Computed values

Within rev-vdW-DF2, the band of the O-H stretch of hydrogen-bonded OH bonded to Si (the highest in wavenumber of 4 such; one mode per cell) at the reacting site before the step Si-O-H* + HfCl4 → Si-O-HfCl3* + HCl (earlier: SiCl4 binds at O-H and loses Cl as HCl, then H2O replaces the grafted group's Cl with OH, releasing HCl (three times)) on α-cristobalite SiO2(101) surface with 4.9 single silanol groups per nm² (cell area 1.6 nm²) (remark: not checked against measurements) is found to have an infrared intensity (per cell, field normal to the surface) of 140 km/mol.

The band of the Si-C stretch of CH bonded to two C and Si (mixed with the motion of the slab's own bonds; one mode per cell) at the reacting site after the step Si-H* + CoCp2 → Si-C5H5* + CoH(C5H5) on Si(100)-(2×1), with one H on each dimer atom (1.2 nm² cell) was studied in DFT (PBEsol) (remark: not checked against measurements; the product may have lower forms; less sure, as it couples to atoms that were held; rough, from few k-points), where its infrared intensity (per cell, summed over both in-plane directions) equals 21 km/mol.